Computed values

[RPBE] Cl transport along the Σ9 (114) symmetric [1-10]-tilt grain boundary in face-centered cubic Cu (remark: the same calculation in r2SCAN missed its lab check; may depend on the cell's width): Cl interstitial(cy) migration barrier along [22-1] = 1.49 eV